{"formula": "BaFe2C2", "sg": "I4/mmm", "xc": "HSE06 hybrid DFT", "density of states within about 0.2 eV of the Fermi level [states/eV per atom]": 0.215}